Simulation summary

tellurantimony (Sb₂Te₃), using the r2SCAN-rVV10 relaxed structure by RPA → cohesive energy 2.54 eV atom⁻¹; vs observed: cohesive energy = 2.53 eV per atom (heats of formation)
β-TiBa₂O₄, r²SCAN-relaxed geometry by diffusion Monte Carlo → cohesive energy 5.97 eV atom⁻¹
MgO, r²SCAN-relaxed geometry by AFQMC → cohesive energy 5.18 eV atom⁻¹; vs observed: cohesive energy = 1000 kJ/mol
zinc-blende BP (space group F4̄3m, No. 216) by r2SCAN meta-GGA → cohesive energy 5.26 eV atom⁻¹; vs observed: cohesive energy = 4.97 eV per atom (four-coordinate structure)
RbOs2O6 (space group Fd-3m) by r2SCAN meta-GGA → cohesive energy 5.09 eV atom⁻¹
Heusler Ru2MnGa (space group Fm-3m) by r2SCAN meta-GGA → cohesive energy 5.00 eV atom⁻¹
C15 NbCo2 (space group Fd-3m) by r2SCAN meta-GGA → cohesive energy 5.34 eV atom⁻¹
stephanite (Ag₅SbS₄) by r2SCAN meta-GGA → cohesive energy 3.05 eV atom⁻¹